DFT results

Li<sub>2</sub>In<sub>2</sub>GeSe<sub>6</sub> [No. 9] (gap: G0W0, wavelength: 589, thickness: 500) was studied in r²SCAN+rVV10 with independent particles and G0W0's gap, where absorption reaches 1 per μm (remark: 0.54 eV above the gap), where its photon energy at which the absorption coefficient reaches 1 μm⁻¹ equals 3.26 eV.

Within r²SCAN with independent particles and HSE06's gap, where absorption reaches 1 per μm, RbNaCu<sub>6</sub>S<sub>4</sub> [No. 2] (gap: HSE06, wavelength: 589, thickness: 500) is found to have a photon energy at which the absorption coefficient reaches 1 μm⁻¹ of 1.57 eV.

Within r²SCAN+rVV10 with independent particles and HSE06's gap, where absorption reaches 1 per μm, KAs4O6(N3) [P6/mmm] (gap: HSE06, wavelength: 589, thickness: 500) (remark: by direct transitions alone, 0.28 eV above the indirect gap) is found to have a photon energy at which the absorption coefficient reaches 1 μm⁻¹ of 4.52 eV.

LiLaP<sub>2</sub>Se<sub>6</sub> [No. 146] (gap: HSE06, wavelength: 589, thickness: 500) was studied in r²SCAN+D4 with independent particles and HSE06's gap, where absorption reaches 1 per μm (remark: by direct transitions alone, 0.09 eV above the indirect gap), where its photon energy at which the absorption coefficient reaches 1 μm⁻¹ equals 2.87 eV.

Ti<sub>2</sub>SiO<sub>5</sub> [No. 141] (gap: HSE06, wavelength: 589, thickness: 500) was studied in r²SCAN+U with independent particles and HSE06's gap, where absorption reaches 1 per μm, where its photon energy at which the absorption coefficient reaches 1 μm⁻¹ equals 2.60 eV.

monoclinic GeAs (gap: HSE06, wavelength: 589, thickness: 500) was studied in r²SCAN with independent particles and HSE06's gap, where absorption reaches 1 per μm, where its photon energy at which the absorption coefficient reaches 1 μm⁻¹ equals 0.98 eV.

KCoO2 [I-42d] (gap: HSE06, wavelength: 589, thickness: 500) was studied in r²SCAN+U with independent particles and HSE06's gap, where absorption reaches 1 per μm, where its photon energy at which the absorption coefficient reaches 1 μm⁻¹ equals 2.79 eV.

Sr2TaVO6 [C2/m] (gap: own, wavelength: 589, thickness: 500) was studied in r²SCAN+U with independent particles and r²SCAN+U's gap, where absorption reaches 1 per μm (remark: by direct transitions alone, 0.40 eV above the indirect gap), where its photon energy at which the absorption coefficient reaches 1 μm⁻¹ equals 1.50 eV.

Within r²SCAN+rVV10 with independent particles and HSE06's gap, where absorption reaches 1 per μm, Cs<sub>2</sub>Rb<sub>2</sub>BiH [No. 36] (gap: HSE06, wavelength: 589, thickness: 500) (remark: by direct transitions alone, 0.23 eV above the indirect gap) is found to have a photon energy at which the absorption coefficient reaches 1 μm⁻¹ of 1.26 eV.

Within r²SCAN with independent particles and HSE06's gap, where absorption reaches 1 per μm, Cs2ScAlS4 [C2/c] (gap: HSE06, wavelength: 589, thickness: 500) is found to have a photon energy at which the absorption coefficient reaches 1 μm⁻¹ of 4.24 eV.

Within r²SCAN+rVV10 with independent particles and HSE06's gap, where absorption reaches 1 per μm, Cs2BaBr4 [I-42d] (gap: HSE06, wavelength: 589, thickness: 500) is found to have a photon energy at which the absorption coefficient reaches 1 μm⁻¹ of 5.62 eV.

HfZrBr4 [P-6m2] (gap: HSE06, wavelength: 589, thickness: 500) was studied in r²SCAN+rVV10 with independent particles and HSE06's gap, where absorption reaches 1 per μm (remark: by direct transitions alone, 0.81 eV above the indirect gap), where its photon energy at which the absorption coefficient reaches 1 μm⁻¹ equals 1.73 eV.